Within DFT (PBEsol), HfZr2TiO8 (Cmm2) is found to have a calculated direct band gap of 2.676 eV. Within DFT (r2SCAN), tetragonal Fe1 Mn3 Ni2 (P4/mmm) (+3% equibiaxial strain in (110), other strain components zero) is found to have an electronic DOS in a window of about ±0.2 eV centered on the Fermi energy of 0.470 states/eV per atom, a spin polarisation in the vicinity of the Fermi level of -35.04 %, a largest local spin magnetic moment μ_spin of 3.801 μB, an E(ε) − E(0) of 12.56 meV atom⁻¹ and an average in-plane normal stress (+ tensile, − compressive) of 3.958 GPa.